First-principles data

crystal	space group	system	functional	remark	result
monoclinic Ga2O3	-	gallium-site iridium (Ir_Ga), on the Ga site with 6 O neighbours at a mean 2.00 Å, net spin 1 μB at charge +1 and 0 μB at charge 0	HISS	the host also self-traps holes; from an extrapolated curve; such barriers missed their lab check, and real ones can be far lower	Eb,p (classical, CC diagram, q = 0 before capture) 1.24 eV
wurtzite GaN	P63mc	K on Ga's site, net spin 2 μB at charge 0 and 1 μB at charge -1	r²SCAN	the spin is unsure; the carrier moves to other atoms on the way, and a lower barrier may exist; such barriers missed their lab check, and real ones can be far lower	Eb,n (classical, CC diagram, q = 0 before capture) 2.43 eV; Marcus barrier height for electron trapping at the defect with charge 0 1.30 eV
baddeleyite (ZrO2)	-	interstitial carbon atom (C_i), net spin 1 μB at charge +1 and 0 μB at charge 0	HISS	one charge is never the lowest (negative U); the host also self-traps holes; from an extrapolated curve; such barriers missed their lab check, and real ones can be far lower	Eb,p (classical, CC diagram, q = 0 before capture) 2.11 eV
β-Si3N4	P63/m	Al on Si's site next to O on N's site, on the N site with 3 Si neighbours at a mean 1.73 Å, net spin 0 μB at charge 0 and 1 μB at charge -1	HISS	one charge is never the lowest (negative U); one vibration describes it poorly; such barriers missed their lab check, and real ones can be far lower	Eb,p (classical, CC diagram, q = -1 before capture) 1.80 eV
bixbyite In2O3	Ia-3, #206	oxygen-site carbon paired with an interstitial hydrogen atom (C_O–H_i), net spin 0 μB at charge +3 and 1 μB at charge +2, in a metastable form at charge +3	HISS	it has rearranged away from the named sites; one charge is never the lowest (negative U); from an extrapolated curve; such barriers missed their lab check, and real ones can be far lower	Eb,n (classical, CC diagram, q = +3 before capture) 0.02 eV
c-BN	-	nitrogen-site carbon (C_N), net spin 1 μB at charge 0 and 0 μB at charge -1	HSE06	from an extrapolated curve; such barriers missed their lab check, and real ones can be far lower	Eb,p (classical, CC diagram, q = -1 before capture) 0.07 eV; non-radiative hole-capture barrier by Marcus theory, starting from charge state -1 0.02 eV
c-Si	-	gold substitutional paired with a tin substitutional (Au_Si–Sn_Si), net spin 2 μB at charge +1 and 1 μB at charge 0	HISS	the spin is unsure; the carrier changes its orbital on the way; from an extrapolated curve; such barriers missed their lab check, and real ones can be far lower	Eb,n (classical, CC diagram, q = +1 before capture) 0.94 eV; Eb,p (classical, CC diagram, q = 0 before capture) 0.15 eV
alpha-Al2O3	R-3c	Bi on Al's site, net spin 1 μB at charge +1 and 0 μB at charge 0	r²SCAN	such barriers missed their lab check, and real ones can be far lower	Eb,p (classical, CC diagram, q = 0 before capture) 0.30 eV; non-radiative hole-capture barrier by Marcus theory, starting from charge state 0 0.21 eV